DFT results

- hexagonal ordered MoSe<sub>1.5</sub>S<sub>0.5</sub> (space group P-6m2), missing S atom, in the growth regime where the defect forms most readily: r2SCAN+rVV10 with HSE06 band edges ΔE<sub>f</sub>(q = 0) with the Fermi energy at the VBM 1.99 eV, ΔE<sub>f</sub>(q = -2) with the Fermi energy at the VBM 3.74 eV
- GeSeS (space group Fdd2), random alloy: hybrid DFT (HSE06) calculated electronic band gap E<sub>g</sub> with SOC included 2.77 eV
- hexagonal Ba<sub>3</sub>(BO<sub>3</sub>)P (space group P6<sub>3</sub>/mmc), P on the O site: hybrid DFT (HSE06) (+/3+) charge transition level above the VBM 0.18 eV, (+/3+) charge transition level below the CBM 2.09 eV, (−/+) charge transition level above the VBM 0.97 eV, (−/+) charge transition level below the CBM 1.30 eV
- hexagonal La<sub>3</sub>BeAlS<sub>7</sub> (space group P6<sub>3</sub>), Ni dopant on an Al site, in the growth regime where the defect forms most readily: r2SCAN with HSE06 band edges formation energy for E<sub>F</sub> in the middle of the band gap -0.64 eV
- orthorhombic CuScSnSeS<sub>2</sub> (100) surface (space group Cmcm), CuScSnSeS<sub>2</sub>-terminated, with CuScSnSeS<sub>2</sub> beneath: DFT (r2SCAN) outward relaxation of surface Sc atoms relative to the slab center -0.24 Å, outward relaxation of surface Se atoms relative to the slab center 0.46 Å, outward relaxation of surface Sn atoms relative to the slab center -0.32 Å, outward relaxation of surface S atoms relative to the slab center -0.09 Å, outward relaxation of surface Cu atoms relative to the slab center -0.27 Å
- monoclinic Be<sub>2</sub>Sn<sub>2</sub>As<sub>3</sub>P (100) surface (space group C2), terminated by half a plane of As, with BeSn beneath, from the bulk band edges: hybrid DFT (HSE06) conduction band minimum below the vacuum level 4.06 eV
- MnRh<sub>0.25</sub>Pt<sub>0.75</sub> (space group P4/mmm), random alloy: DFT (r2SCAN) mean atomic volume 14.5 Å³ per atom
- wurtzite BeTe, O dopant on a Te site, in the growth regime where the defect forms most readily: r2SCAN with HSE06 band edges ΔE<sub>f</sub>(q = 0) with the Fermi energy at the VBM 2.91 eV, ΔE<sub>f</sub>(q = -1) with the Fermi energy at the VBM 5.25 eV, ΔE<sub>f</sub>(q = -2) with the Fermi energy at the VBM 6.42 eV